Calculated properties

## orthorhombic zirconium disilicide (Cmcm, #63), Ga diffusion via vacancies, on Si's site, paired with a Si vacancy, axes c < a < b
PBEsol on r2SCAN geometries results
remark: the same calculation in r2SCAN missed its lab check
extrinsic diffusion activation energy (fixed vacancy concentration): 1.25 eV

## hexagonal titanium diboride (P6/mmm, #191), Y diffusion via vacancies, replacing titanium, with a titanium-site vacancy as its partner
DFT (r2SCAN) results
remark: this method missed its lab check; may not be converged with the cell's size
extrinsic diffusion activation energy (fixed vacancy concentration): 5.95 eV

## cubic platinum dialuminide (Fm-3m, #225), Sc diffusion via vacancies, replacing aluminum, with an aluminum-site vacancy as its partner
DFT (r2SCAN) results
remark: this method missed its lab check
extrinsic diffusion activation energy (fixed vacancy concentration): 0.82 eV

## cubic ruthenium monoaluminide (Pm-3m, #221), Pd diffusion via vacancies, Pd substituting for Al together with an Al vacancy as the initial state, whose lowest-energy solute-vacancy complex places Pd on an Ru site
RPBE on r2SCAN geometries results
remark: the same calculation in r2SCAN missed its lab check; a structure wasn't relaxed in its final electronic state; a lower, disordered structure isn't counted; an upper bound; the vacancy wasn't relaxed in its final electronic state
extrinsic diffusion activation energy (fixed vacancy concentration): 2.54 eV

## Ti3SiC2 (P63/mmc), Y migration by the vacancy mechanism, on Si's site, paired with a vacancy of Si
DFT (r2SCAN) results
remark: this method missed its lab check
extrinsic diffusion activation energy (fixed vacancy concentration): 1.10 eV

## NbAl3 (I4/mmm), Pd migration by the vacancy mechanism, on Al's site, paired with a vacancy of Al
PBEsol on r2SCAN geometries results
remark: the same calculation in r2SCAN missed its lab check
extrinsic diffusion activation energy (fixed vacancy concentration): 2.20 eV

## TaN (P-62m), Li migration by the vacancy mechanism, on Ta's site, paired with a vacancy of Ta
PBEsol on r2SCAN geometries results
remark: the same calculation in r2SCAN missed its lab check; may not be converged with the cell's size; a structure wasn't relaxed in its final electronic state
extrinsic diffusion activation energy (fixed vacancy concentration): 4.70 eV

## cubic gold dialuminide (Fm-3m, #225), Co diffusion via vacancies, replacing aluminum, with an aluminum-site vacancy as its partner
DFT (r2SCAN) results
remark: this method missed its lab check
extrinsic diffusion activation energy (fixed vacancy concentration): 0.80 eV

## NbC (Fm-3m), Be migration by the vacancy mechanism, on Nb's site, paired with a vacancy of Nb
optB86b-vdW on r2SCAN geometries results
remark: the same calculation in r2SCAN missed its lab check
extrinsic diffusion activation energy (fixed vacancy concentration): 3.31 eV

## orthorhombic rhodium monosilicide (Pnma, #62), Ti diffusion via vacancies, replacing rhodium, paired with a rhodium vacancy, b the shortest and c the longest axis
RPBE on r2SCAN geometries results
remark: the same calculation in r2SCAN missed its lab check; an upper bound
extrinsic diffusion activation energy (fixed vacancy concentration): 2.46 eV

## cubic zirconium(IV) carbide (Fm-3m, #225), Fe diffusion via vacancies, replacing zirconium, with a zirconium-site vacancy as its partner
RPBE on r2SCAN geometries results
remark: the same calculation in r2SCAN missed its lab check; a lower path may be missing
extrinsic diffusion activation energy (fixed vacancy concentration): 2.05 eV

## trigonal niobium subnitride (P-31m, #162), Ir diffusion via vacancies, replacing niobium, with a niobium-site vacancy as its partner
DFT (r2SCAN) results
remark: this method missed its lab check
extrinsic diffusion activation energy (fixed vacancy concentration): 2.39 eV

## Mo3Si (Pm-3n), Ru migration by the vacancy mechanism, on Mo's site, paired with a vacancy of Mo
optB86b-vdW on r2SCAN geometries results
remark: the same calculation in r2SCAN missed its lab check; an upper bound
extrinsic diffusion activation energy (fixed vacancy concentration): 2.41 eV

## cubic titanium(III) nitride (Fm-3m, #225), Rh diffusion via vacancies, replacing titanium, with a titanium-site vacancy as its partner
DFT (r2SCAN) results
remark: this method missed its lab check
extrinsic diffusion activation energy (fixed vacancy concentration): 2.79 eV

## hexagonal vanadium(III) nitride (P-6m2, #187), Cr diffusion via vacancies, replacing vanadium, with a vanadium-site vacancy as its partner
DFT (r2SCAN) results
remark: this method missed its lab check
extrinsic diffusion activation energy (fixed vacancy concentration): 2.46 eV

## cubic RuTi (Pm-3m, #221), Sb diffusion via vacancies, replacing titanium, with a titanium-site vacancy as its partner
RPBE on r2SCAN geometries results
remark: the same calculation in r2SCAN missed its lab check
extrinsic diffusion activation energy (fixed vacancy concentration): 2.28 eV

## cubic rhodium aluminide (Pm-3m, #221), Cd diffusion via vacancies, replacing aluminum, with an aluminum-site vacancy as its partner
PBEsol on r2SCAN geometries results
remark: the same calculation in r2SCAN missed its lab check
extrinsic diffusion activation energy (fixed vacancy concentration): 2.25 eV

## NiSi2 (Fm-3m), Be migration by the vacancy mechanism, on Si's site, paired with a vacancy of Si
RPBE on r2SCAN geometries results
remark: the same calculation in r2SCAN missed its lab check; an upper bound
extrinsic diffusion activation energy (fixed vacancy concentration): 1.50 eV

## orthorhombic titanium disilicide (Fddd, #70), Os diffusion via vacancies, occupying the Ti lattice site, associated with a missing Ti atom, lattice constants in the order c > b > a
DFT (r2SCAN) results
remark: this method missed its lab check
extrinsic diffusion activation energy (fixed vacancy concentration): 4.09 eV

## cubic OsAl (Pm-3m, #221), Ga diffusion via vacancies, replacing aluminum, with an aluminum-site vacancy as its partner
DFT (r2SCAN) results
remark: this method missed its lab check; an upper bound
extrinsic diffusion activation energy (fixed vacancy concentration): 3.87 eV

## hexagonal molybdenum monocarbide (P-6m2, #187), Ir diffusion via vacancies, replacing carbon, with a carbon-site vacancy as its partner
optB86b-vdW on r2SCAN geometries results
remark: the same calculation in r2SCAN missed its lab check; may not be converged with the cell's size; an upper bound
extrinsic diffusion activation energy (fixed vacancy concentration): 1.91 eV

## hexagonal Ta2AlC (P6_3/mmc, #194), Ca diffusion via vacancies, Ca substituting for Al together with an Al vacancy as the initial state, whose lowest-energy solute-vacancy complex places Ca on an Ta site
PBEsol on r2SCAN geometries results
remark: the same calculation in r2SCAN missed its lab check; an upper bound
extrinsic diffusion activation energy (fixed vacancy concentration): 0.81 eV

## cubic cobalt disilicide (Fm-3m, #225), Ga diffusion via vacancies, replacing silicon, with a silicon-site vacancy as its partner
PBEsol on r2SCAN geometries results
remark: the same calculation in r2SCAN missed its lab check; a structure wasn't relaxed in its final electronic state; a saddle isn't fully relaxed; an upper bound
extrinsic diffusion activation energy (fixed vacancy concentration): 1.52 eV

## orthorhombic molybdenum hemicarbide (Pbcn, #60), Zr diffusion via vacancies, substituting for Mo, with an Mo vacancy partner, cell setting a < c < b
optB86b-vdW on r2SCAN geometries results
remark: the same calculation in r2SCAN missed its lab check
extrinsic diffusion activation energy (fixed vacancy concentration): 2.54 eV